Formula; Space group; Case; Method; Remark; Result
rutile titanium(IV) oxide; P42/mnm; +5.4% shear deformation between [110] and [001]; LDA; -; "E(ε) − E(0) 11.61 meV atom⁻¹; shear stress τ 6.827 GPa"
ordered In0.5Al0.5As0.5Sb0.5; Pmm2; uniaxial strain ∥ [010]: +2.4%; r²SCAN; -; "E(ε) − E(0) 4.061 meV atom⁻¹; uniaxial stress (tension positive) 1.873 GPa"
CdZn3Se4; P-4m2; -0.75% biaxial strain in the (110) plane; MS-PBEl; -; "E(ε) − E(0) 1.573 meV atom⁻¹; direction-averaged in-plane stress σip (positive for tension) -0.528 GPa"
α-stannous sulfide; Pnma; -2% biaxial strain parallel to (100); r²SCAN; -; "E(ε) − E(0) 5.112 meV atom⁻¹; direction-averaged in-plane stress σip (positive for tension) -1.676 GPa"
LiNbO3-type magnesium titanium trioxide; -; +2% biaxial strain parallel to (10-10); r²SCAN; -; "E(ε) − E(0) 7.724 meV atom⁻¹; direction-averaged in-plane stress σip (positive for tension) 5.876 GPa"
wurtzite SiGe; P63mc; -1.2% biaxial strain in the (0001) plane; r²SCAN; -; "E(ε) − E(0) 4.423 meV atom⁻¹; direction-averaged in-plane stress σip (positive for tension) -2.720 GPa"
hexagonal zinc monoselenide; -; (11-20) plane strained biaxially by +2%, remaining dimensions unchanged; Stillinger-Weber (force field); -; "E(ε) − E(0) 8.318 meV atom⁻¹; direction-averaged in-plane stress σip (positive for tension) 2.913 GPa"
MgZnO2; Pmmn; +1.5% biaxial strain in the (100) plane, other dimensions held; r²SCAN; -; "E(ε) − E(0) 5.399 meV atom⁻¹; direction-averaged in-plane stress σip (positive for tension) 6.032 GPa"
LaNiO2; P4/mmm; -1.6% biaxial strain parallel to (001); r²SCAN; doubtful; "E(ε) − E(0) 7.968 meV atom⁻¹; direction-averaged in-plane stress σip (positive for tension) -6.393 GPa"
CuInTe2 (copper indium ditelluride); I-42d; uniaxial strain ∥ [100]: -3%; WC; -; "E(ε) − E(0) 2.665 meV atom⁻¹; uniaxial stress (tension positive) -0.885 GPa"
Mg2AgAlSe4; I-42m; +1.6% biaxial strain in the (001) plane; PET-OMAD-S (machine-learned potential); -; "E(ε) − E(0) 1.818 meV atom⁻¹; direction-averaged in-plane stress σip (positive for tension) 0.675 GPa"
rock-salt PbTe; Fm-3m; +3.6% uniaxial strain along [111], other dimensions held; SG4; -; "E(ε) − E(0) 8.255 meV atom⁻¹; uniaxial stress (tension positive) 2.196 GPa"
ordered In0.2Ga0.8P0.6As0.4; R3m; uniaxial strain ∥ [11-20]: +1.5%; GFN1-xTB (tight binding); -; "E(ε) − E(0) 1.398 meV atom⁻¹; uniaxial stress (tension positive) 1.265 GPa"
ZnGa2SiAs4; I-42m; -2% biaxial strain in the (100) plane; PET-OMAD-S (machine-learned potential); -; "E(ε) − E(0) 6.031 meV atom⁻¹; direction-averaged in-plane stress σip (positive for tension) -2.238 GPa"
CaAgZnSi2; I-4m2; +3% biaxial strain in the (001) plane; OFR2; doubtful; E(ε) − E(0) 13.54 meV atom⁻¹
ordered Mg0.5Hg0.5GeAs2; I-4; uniaxial strain ∥ [001]: +1.2%; PET-OMAD-S (machine-learned potential); -; "E(ε) − E(0) 0.432 meV atom⁻¹; uniaxial stress (tension positive) 0.477 GPa"
Sr2Ge (distrontium germanide); Fm-3m; uniaxial strain ∥ [111]: -1%; SevenNet-0 (machine-learned potential); -; "E(ε) − E(0) 0.158 meV atom⁻¹; uniaxial stress (tension positive) -0.136 GPa"
ordered AlP0.75As0.25; I-42m; uniaxial strain ∥ [001]: +1.2%; r²SCAN; -; "E(ε) − E(0) 0.865 meV atom⁻¹; uniaxial stress (tension positive) 1.118 GPa"
MgMoN2; P63/mmc; +2% uniaxial strain along [0001], other dimensions held; PET-OMAD-S (machine-learned potential); -; "E(ε) − E(0) 5.804 meV atom⁻¹; uniaxial stress (tension positive) 9.631 GPa"
SO3 (sulfur(VI) oxide); P21/c; (001) plane strained biaxially by +2.25%, remaining dimensions unchanged; rVV10; -; "E(ε) − E(0) 2.012 meV atom⁻¹; direction-averaged in-plane stress σip (positive for tension) 0.997 GPa"
rhombohedral diantimony tritelluride; R-3m; +3.6% shear deformation between [11-20] and [0001]; MACE-MPA-0+D3(BJ) (machine-learned potential); -; "E(ε) − E(0) 3.329 meV atom⁻¹; shear stress τ 0.939 GPa"
ordered In0.2Al0.8P0.2As0.8; R3m; uniaxial strain ∥ [0001]: -0.75%; GFN1-xTB (tight binding); -; "E(ε) − E(0) 0.331 meV atom⁻¹; uniaxial stress (tension positive) -0.645 GPa"
K2ThBr6; P-31m; uniaxial strain ∥ [11-20]: -2%; rVV10; -; "E(ε) − E(0) 0.548 meV atom⁻¹; uniaxial stress (tension positive) -0.224 GPa"
Ga2S2Te; Cc; uniaxial strain ∥ [100]: +3%; PET-MAD-S 1.6 (machine-learned potential); -; "E(ε) − E(0) 3.767 meV atom⁻¹; uniaxial stress (tension positive) 1.460 GPa"